Simulation summary

According to MACE-MPA-0 (machine-learned potential), AgRbO2 [Cmcm, orthorhombic] has a V/N of 22.0 Å³/atom.

At the SevenNet-l3i5 (machine-learned potential) level, RuSr2KO5 [Immm, orthorhombic] (remark: not the ground state) shows a V/N of 15.6 Å³/atom.